Simulation summary

formula & space group & theory & result \\
\hline
CaYZn2 & P4/mmm & r²SCAN & nearest neighbours (Ca–Zn) 3.11 Å; nearest neighbours (Y–Zn) 3.11 Å \\
TiRuPtGa & I$\bar{4}$m2, #119 & r²SCAN & nearest neighbours (Ru–Ga) 2.67 Å; nearest neighbours (Ti–Pt) 2.67 Å; nearest neighbours (Ti–Ru) 2.67 Å \\
CuSbTe & P2$_{1}$3, #198 & r²SCAN & nearest neighbours (Cu–Sb) 2.70 Å; nearest neighbours (Cu–Te) 2.73 Å \\
Zr2V4Sn3C3 & C2/c & r²SCAN & nearest neighbours (V–C) 2.07 Å; nearest neighbours (Zr–C) 2.26 Å; nearest neighbours (V–Sn) 2.95 Å \\
Rh$_{2}$IrO$_{6}$ & P4$_{2}$/mnm, #136 & r²SCAN & nearest neighbours (Ir–O) 1.93 Å; nearest neighbours (Rh–O) 1.96 Å \\
C$_{28}$H$_{28}$Br$_{2}$Cd$_{2}$N$_{4}$O$_{10}$ & P$\bar{1}$, #2 & r2SCAN+rVV10 & nearest neighbours (H–O) 0.98 Å; nearest neighbours (H–C) 1.08 Å; nearest neighbours (C–O) 1.25 Å; nearest neighbours (N–C) 1.33 Å; nearest neighbours (C–C) 1.36 Å; nearest neighbours (C–Br) 1.91 Å \\
LaRuIrB$_{2}$ & I$\bar{4}$m2, #119 & r²SCAN & nearest neighbours (Ir–B) 2.12 Å; nearest neighbours (Ru–B) 2.12 Å; nearest neighbours (La–Ru) 3.21 Å \\
NiPt2Zn3 & P-3m1 & r²SCAN & nearest neighbours (Pt–Zn) 2.54 Å; nearest neighbours (Ni–Zn) 2.55 Å \\
C16H20O2 & P-1 & r2SCAN+rVV10 & nearest neighbours (C–H) 1.08 Å; nearest neighbours (C–O) 1.35 Å; nearest neighbours (C–C) 1.37 Å \\
Nb$_{2}$Ga & I4/mcm, #140 & r²SCAN & nearest neighbours (Ga–Ga) 2.60 Å; nearest neighbours (Nb–Ga) 2.70 Å \\
Ta3WMo & P-1 & r²SCAN & nearest neighbours (W–Mo) 2.75 Å; nearest neighbours (W–W) 2.75 Å; nearest neighbours (Ta–Mo) 2.76 Å \\
TlMg(SO$_{4}$)$_{2}$ & R$\bar{3}$, #148 & r²SCAN & nearest neighbours (S–O) 1.47 Å; nearest neighbours (Mg–O) 2.06 Å; nearest neighbours (Tl–O) 2.81 Å \\
LiBa4Pu3O12 & C2/m & r2SCAN+U & nearest neighbours (Pu–O) 2.01 Å; nearest neighbours (Li–O) 2.35 Å; nearest neighbours (Ba–O) 2.69 Å \\
FeCo$_{4}$Ga$_{3}$ & P4/mmm, #123 & r²SCAN & nearest neighbours (Fe–Co) 2.45 Å; nearest neighbours (Co–Ga) 2.48 Å \\
Rb$_{2}$AuSbS$_{4}$ & Pbcm, #57 & r2SCAN+rVV10 & nearest neighbours (Au–S) 2.29 Å; nearest neighbours (Sb–S) 2.31 Å; nearest neighbours (Rb–S) 3.31 Å \\
CoSeS & Pmn2$_{1}$, #31 & r²SCAN & nearest neighbours (Co–S) 2.30 Å; nearest neighbours (Se–S) 2.31 Å \\